C27H24FeN2 in P1 was studied in DFT-HSE06, where its theoretical band gap equals 3.53 eV.
Within DFT-r2SCAN, tetragonal La2Ag4Ga3Al in No. 115 is found to have a theoretical band gap of 0.00 eV.
Within DFT-r2SCAN, orthorhombic V5W6Mo in No. 71 is found to have an electrons per atom (filled shells, V 3d) of 3.9, a band centre from the Fermi level (filled shells, V 3d) of -1.64 eV, an electrons per atom (filled shells, W 5d) of 5.0, a band centre from the Fermi level (filled shells, W 5d) of -2.28 eV, an electrons per atom (filled shells, Mo 4d) of 5.3 and a band centre from the Fermi level (filled shells, Mo 4d) of -2.75 eV.
PrPtGa in Pnma was studied in DFT-r2SCAN, where its mean Bader charge (Pr) equals 1.55 e, its mean Bader charge (Pt) equals -1.62 e and its mean Bader charge (Ga) equals 0.08 e.
Within r2SCAN+rVV10, monoclinic AuSn6Se3S2 in No. 12 is found to have a field gradient Vzz (S) of -0.20 ×10²¹ V/m², a field gradient's asymmetry (S) of 0.40, a quadrupole coupling size (S) of 0.332 MHz and a highest NQR line (S) of 0.171 MHz.
tetragonal Pd4Pt5Al4 in No. 87 was studied in DFT-r2SCAN, where its colour CIELAB (L*) equals 82, its colour CIELAB (a*) equals 0.00, its colour CIELAB (b*) equals 4 and its colour CIELAB (C*) equals 4.
Within DFT-r2SCAN, cubic Ti2VAl in No. 225 is found to have a unscreened plasma energy of free electrons of 2.83 eV, a lowest plasmon of 16.84 eV, a sunlight absorbed by an opaque piece of 47 %, a daylight through a 10 nm film of 20 % and a mean interband ε2 from 800 to 2500 nm of 27.
cubic CuAlCr4Te8 in No. 216 was studied in r2SCAN+rVV10, where its shear modulus equals 29.3 GPa, its Young's modulus equals 75.9 GPa, its Poisson ratio equals 0.30, its density equals 6.06 g/cm³, its hydrostatic bulk modulus equals 61.8 GPa and its universal anisotropy index equals 0.12.
orthorhombic Sr2CoO4 in No. 64 was studied in r2SCAN+U, where its nearest neighbours (Co–O) equals 1.76 Å and its nearest neighbours (Sr–O) equals 2.47 Å.
tetragonal CaNiRuP2 in No. 119 was studied in DFT-r2SCAN, where its net moment equals 0.00 μB per atom.
Within DFT-r2SCAN, tetragonal Zr4Si3Sb5 in No. 115 is found to have a resistivity times mean free path along worst axis of 89.1 ×10⁻¹⁶ Ω m².
orthorhombic Ca5YZn6 in No. 65 was studied in DFT-r2SCAN, where its bulk modulus equals 41 GPa.
hexagonal Nb2VAlB8 in No. 191 was studied in DFT-r2SCAN, where its elastic constant (C11) equals 634 GPa, its elastic constant (C12) equals 81.7 GPa, its elastic constant (C13) equals 122 GPa, its elastic constant (C33) equals 429 GPa and its elastic constant (C44) equals 131 GPa.
trigonal PdPt2Sn6 in No. 164 was studied in DFT-r2SCAN, where its nearest neighbours (Pt–Sn) equals 2.78 Å and its nearest neighbours (Pd–Sn) equals 2.79 Å.
triclinic TiV15O24 in No. 1 was studied in r2SCAN+U, where its hole mass (along a) equals 1.0 m_e and its hole mass (at 6° from c) equals 41 m_e.
HfPt6In in P4/mmm was studied in DFT-r2SCAN, where its mean Bader charge (Hf) equals 2.01 e, its mean Bader charge (Pt) equals -0.52 e and its mean Bader charge (In) equals 1.10 e.
Within DFT-r2SCAN, orthorhombic Ca2Rh2Sn in No. 71 is found to have a nearest neighbours (Rh–Sn) of 2.64 Å and a nearest neighbours (Ca–Rh) of 3.08 Å.
Cs2AgCmBr6 in Fm-3m was studied in r2SCAN+rVV10, where its electrons per atom (filled shells, Cs 5p) equals 6.0, its band centre from the valence band top (filled shells, Cs 5p) equals -7.53 eV, its electrons per atom (filled shells, Ag 4d) equals 9.9, its band centre from the valence band top (filled shells, Ag 4d) equals -2.15 eV, its electrons per atom (filled shells, Cm 6d) equals 1.9 and its electrons per atom (filled shells, Cm 5f) equals 7.2.
Within DFT-r2SCAN, orthorhombic TiPdSb in No. 62 is found to have a states at the Fermi level per eV per atom of its element (Ti 3d) of 0.95, a states at the Fermi level per eV per atom of its element (Pd 4d) of 0.087, a states at the Fermi level per eV per atom of its element (Sb 5s) of 0.010 and a states at the Fermi level per eV per atom of its element (Sb 5p) of 0.041.
Within DFT-r2SCAN, tetragonal Y5IrCu4 in No. 123 is found to have a width of hyperbolic range of 0.00 eV and a mean interband ε2 from 800 to 2500 nm of 28.
hexagonal ordered Mg0.7Zn0.3 in No. 186 was studied in DFT-r2SCAN, where its electrons per atom (filled shells, Zn 3d) equals 10 and its band centre from the Fermi level (filled shells, Zn 3d) equals -7.60 eV.
orthorhombic LuOsB2 in No. 62 was studied in DFT-r2SCAN, where its mean interband ε2 from 800 to 2500 nm equals 24.
Within DFT-r2SCAN, orthorhombic ordered Hf1.5Zr0.5Ni in No. 42 is found to have a unscreened plasma energy of free electrons of 2.44 eV, a least unscreened plasma energy over polarisations of 2.35 eV, a lowest plasmon of 16.47 eV, a plasmonic quality −ε1/ε2 at 633 nm of 0.31, a sunlight absorbed by an opaque piece of 35 % and a daylight through a 10 nm film of 23 %.
Within r2SCAN shifted to the HSE06 gap, monoclinic YBiO4 in No. 13 is found to have a refractive index at 589 nm (along b) of 2.39, a refractive index at 589 nm (along c) of 2.41 and a refractive index at 589 nm (perpendicular to the bc plane) of 2.53.